According to optB88-vdW//rev-vdW-DF2, Ni(tmeda)Cl2 adsorbed on Al-terminated NiAl(100) (tmeda: tetramethylethylenediamine) (remark: the same calculation in rev-vdW-DF2 missed its lab check; some starts fell apart, so it may be short-lived) has an E_ads (negative if bound) of -5.31 eV and a reaction energy of formation from solid nickel and the gases CH4, NH3, HCl and H2 of -0.44 eV.